amorphous phase of In-Ga-Zn-O with 10:1:1 cation stoichiometry, O atom (bonded to 2 In and 1 Zn; 3.83 Å from the defect) at an O vacancy (charge +2; the missing O was bonded to 3 In; nearest metals In at 1.9 Å, In at 2.2 Å, In at 2.6 Å, In at 3.5 Å and In at 3.7 Å); LAK on r2SCAN geometries (remark: such values missed their lab check; a learned potential made the glass; the structure isn't a minimum in HSE06; includes a lasting rearrangement of the glass); quadrupole coupling C_Q of ¹⁷O 4.64 MHz
amorphous phase of In-Ga-Zn-O with 3:1:1 cation stoichiometry, In atom (bonded to 5 O at 2.05 to 2.29 Å), pristine, quenched model 4; DFT-r2SCAN (remark: such values missed their lab check, which had only other elements; a learned potential made the glass); quadrupole coupling C_Q of ¹¹⁵In 242 MHz; field-gradient asymmetry η 0.84
gaseous LaF2⁺, singlet, cation of: lanthanum difluoride; ωB97X-D3(BJ); harmonic wavenumber (mode 1 of 3 in ascending order) 129 cm-1; harmonic wavenumber (mode 2 of 3 in ascending order) 600 cm-1; harmonic wavenumber (mode 3 of 3 in ascending order) 617 cm-1
Ir(111), with a quarter layer of O in fcc hollows (2×2), C atom (bonded to H, 2 C and Ir; one of 7 alike) of intact adsorbed (1,3-cyclohexadiene)(methylcyclopentadienyl)iridium, coverage 0.98 per nm²; PBEsol ΔSCF on r2SCAN+rVV10 geometries (remark: its lab check passed, but had no case like this); core-level C 1s binding energy (from the Fermi level, calibrated to one measured line) 284.79 eV
reaction Rh(acac)3* → Rh(CH3C(O)CHC(CH2)O)(acac)2* + H* on Rh(111) precovered with 3.8 CO per nm², 1.57 nm² cell, acac: acetylacetonate; harmonic transition-state theory on RPBE//rev-vdW-DF2 (remark: the barrier may be too high, as the path starts above the reactants' lowest state; may be too fast, as any rise to the separated fragments isn't counted; the reactant is unbound in this method, so this means little); log10 of the forward rate constant in s⁻¹ (200 °C) 13.0; log10 of the forward rate constant in s⁻¹ (300 °C) 13.1; log10 of the forward rate constant in s⁻¹ (400 °C) 13.1
polar Pca2₁ Hf0.5Zr0.5O2 containing Sc on 6.25% of cation sites together with compensating O-site vacancies on 1.56% of O sites, (001)-oriented film at -1% epitaxial strain, biaxial, one Hf15Zr15Sc2O63 special quasirandom structure, uniform switching through the Pbcm phase, oxygen ions passing through the cation planes; DFT (LDA) (remark: the same calculation in r2SCAN+rVV10 missed its lab check; real films switch at far lower fields); intrinsic coercive field from the path's steepest slope (forward) 20.0 MV/cm; intrinsic coercive field from the path's steepest slope (backward) 19.3 MV/cm
baddeleyite-type HfO2, copper interstitial defect, chemical potentials referenced to the elemental phases; DFT-HSE06 (remark: a lower state may be missing; not checked against measurements); formation energy with Fermi level in mid gap 2.53 eV; most stable charge with Fermi level in mid gap 1 e; formation energy with Fermi level at valence band top (charge +3) -3.30 eV; formation energy with Fermi level at valence band top (charge +2) -2.75 eV; formation energy with Fermi level at valence band top (charge +1) -0.31 eV; formation energy with Fermi level at valence band top (charge -1) 9.39 eV
HfO2/SiO2 on Si0.75Ge0.25(001) pseudomorphically strained to Si, model's 4 Si atoms bonded to three Ge and one Si in the Si0.75Ge0.25 in a stack; PBEsol on HSE06 geometries (remark: atoms' shifts narrowly missed their lab check; one small model of the interface; the alloy is an ordered stand-in; the frozen core made Si's shifts 12% too large in test molecules); mean initial-state Si 2p binding-energy shift (relative to the mean line inside the Si0.75Ge0.25) -0.01 eV; lowest initial-state Si 2p binding-energy shift (relative to the mean line inside the Si0.75Ge0.25) -0.03 eV; highest initial-state Si 2p binding-energy shift (relative to the mean line inside the Si0.75Ge0.25) 0.00 eV